| formula | symmetry | method | formation energy [eV per atom] |
|---|---|---|---|
| CsK2Br3 | Immm | mBEEF | -2.06 |
| CsLiSe (cesium lithium selenide) | P-6m2, hexagonal | DFT (PBEsol) | -1.15 |
| ordered Ba0.25Sr0.5Ca0.25Se0.5S0.5 | P2/m, monoclinic | DFT (r2SCAN) | -2.36 |
| CaLa2AlO (calcium lanthanum aluminum oxide) | P4/mmm, tetragonal | SevenNet-0 (machine-learned potential) | -1.38 |